Calculated properties

- Ta5Cr (Cmmm, no. 65), (010) surface plane, 13.6 Å film: DFT (PBEsol) work function 4.82 eV
- Ca2CdAs2 (Cmc21, no. 36), (100) surface plane, 8.6 Å film: DFT (r2SCAN) surface energy 0.99 J/m²
- MnFe7 (I4/mmm), (100) surface, 5.9 Å film: HISS (remark: doubtful) work function 4.65 eV
- SnGeSiC7 (Cm, no. 8): DFT (r2SCAN) hole mass (harmonic mean over directions) 0.372 m_e, energy of mixing from SnGeSi8 and SnGeC8 in the Cm structure -127.5 meV/atom
- La2Rh2In3 (C2/m, no. 12): hybrid DFT (HSE06) (remark: doubtful: it includes the strain energy of another functional's geometry) formation energy -0.81 eV per atom
- Hf3Zr3TiN8 (R-3m), neutral Ti-on-Hf antisite, 30-atom cell, from the pure elements: MACE-MPA-0 (machine-learned potential) formation energy 0.66 eV
- SrSiBi2O8 (P-3, no. 147): hybrid DFT (HSE06) hole mass (harmonic mean over directions) 2.297 m_e
- Ti2Ru3Ga (P-3m1), (10-10) surface, 11.1 Å film: r2SCAN+SOC work function 4.12 eV